{"compound": "Sr3Bi2Cu2O8", "space_group": "#37", "method": "GGA-PBEsol", "volume [Å³ per atom]": 15.4}
{"compound": "Li10Lu10O19", "space_group": "#44", "method": "r²SCAN", "volume [Å³ per atom]": 12.2}
{"compound": "Ru5Al7Si", "space_group": "#107", "method": "r²SCAN", "volume [Å³ per atom]": 13.4}
{"compound": "L12 Ni3Ge(111) slab", "system": "slab: large", "method": "r²SCAN", "adsorption energy of F by r2SCAN [eV]": -0.53}
{"compound": "BaLaPd4Ge2Si2", "space_group": "P4/mmm", "method": "PBEsol, harmonic", "lowest optical phonon at Γ (negative if imaginary) by PBEsol [cm⁻¹]": 70, "highest phonon at Γ without the LO shift by PBEsol [cm⁻¹]": 365, "lowest phonon among the waves that double the cell (negative if imaginary) by PBEsol [cm⁻¹]": 21, "most imaginary phonon (negative, or 0 if there is none) by PBEsol [cm⁻¹]": 0, "top of the phonon spectrum by PBEsol [cm⁻¹]": 365, "mean phonon frequency by PBEsol [cm⁻¹]": 146}
{"compound": "Ti4PdZn", "space_group": "#123", "method": "r2SCAN+rVV10", "magnetic moment [μB per atom]": 0.00}
{"compound": "Li2PbTeO6", "space_group": "#146", "system": "neutral vacancy on the O sublattice, O-rich regime", "method": "r2SCAN+rVV10", "formation energy [eV]": 1.97}
{"compound": "Hf(BH4)2F2", "space_group": "#82", "method": "r2SCAN+rVV10", "density [g/cm³]": 2.96, "energy above competing phases [meV/atom]": 90, "cohesive energy [eV/atom]": 3.92}
{"compound": "Na5IO6", "space_group": "#12", "method": "HSE", "calculated least direct gap [eV]": 4.17, "calculated band gap with spin-orbit coupling [eV]": 3.98}
{"compound": "YHf2N3", "space_group": "#164", "method": "r²SCAN", "formation energy [eV per atom]": -1.94}
{"compound": "SrCe2O4", "space_group": "R-3m", "method": "r²SCAN", "largest atomic moment [μB]": 0.89, "magnetisation [T]": 0.00, "lead of parallel spins over the best other order [meV per magnetic atom]": -3}
{"compound": "Ag6Al5Si6BO24", "space_group": "#1", "method": "HSE", "calculated band gap [eV]": 3.96}
{"compound": "Mg5Pt6Hg", "space_group": "#123", "method": "r²SCAN", "magnetic moment [μB per atom]": 0.00}
{"compound": "Sc3SbS6", "space_group": "#12", "method": "r²SCAN", "density [g/cm³]": 3.27, "energy above competing phases [meV/atom]": 46, "cohesive energy [eV/atom]": 4.91}
{"compound": "Rh3Pt4As8P6(100) slab", "space_group": "#14", "system": "slab: large", "method": "r²SCAN", "adsorption energy of CO by r2SCAN [eV]": -1.06}
{"compound": "TlMg7RhSn15O40", "space_group": "#6", "method": "r²SCAN", "volume [Å³ per atom]": 13.1}
{"compound": "ordered Ga0.5Al0.5N", "space_group": "#33", "system": "H at an interstitial site", "method": "r²SCAN", "remark": "in a cell of 32 atoms", "binding energy of one added H atom [eV]": -2.85, "volume that one added H atom takes up [Å³]": 8.5}
{"compound": "Ag3TaSe4", "space_group": "#121", "method": "r2SCAN+rVV10", "magnetic moment [μB per atom]": 0.00}
{"compound": "Zr2O(AsO4)2", "space_group": "C2/m", "method": "r²SCAN", "volume [Å³ per atom]": 14.3}
{"compound": "calcite-type gallium orthoborate", "method": "r²SCAN", "formation energy [eV per atom]": -2.34}
{"compound": "SrCa(O2)(OH)2(001) slab", "space_group": "#10", "method": "r²SCAN", "surface energy [J/m²]": 0.10}
{"compound": "Zr4NbN5", "space_group": "#139", "system": "neutral vacancy on the N sublattice, N-rich regime", "method": "r²SCAN", "formation energy [eV]": 1.79}
{"compound": "Ag2In2SeS3", "space_group": "#5", "method": "r2SCAN+rVV10", "magnetic moment [μB per atom]": 0.00}
{"compound": "HfInB", "space_group": "#164", "method": "r²SCAN", "formation energy [eV per atom]": -0.58}
{"compound": "Y3O3SeCl", "space_group": "R-3m", "method": "vdW-DF-cx", "volume [Å³ per atom]": 17.8}
{"compound": "RaBi2Te4", "space_group": "#62", "method": "r2SCAN+rVV10", "magnetic moment [μB per atom]": 0.00}
{"compound": "Ti8Nb3SbO26", "space_group": "P1", "method": "r²SCAN", "magnetic moment [μB per atom]": 0.00}
{"compound": "OsIr2", "space_group": "#63", "method": "r2SCAN+rVV10", "calculated band gap [eV]": 0.00}
{"compound": "CsTaWN4", "space_group": "P-3m1", "method": "r2SCAN+rVV10", "volume [Å³ per atom]": 21.9}
{"compound": "Ca3SbBO3", "space_group": "P63/mmc", "method": "r2SCANh", "formation energy [eV per atom]": -2.62}
{"compound": "Rb2NaInBi2", "space_group": "#72", "method": "r2SCAN+rVV10", "shear modulus [GPa]": 10, "Young's modulus [GPa]": 24}
{"compound": "Cd(OH)F (cadmium hydroxide fluoride)", "space_group": "#160", "method": "r2SCAN+rVV10", "shear modulus [GPa]": 13, "Young's modulus [GPa]": 36}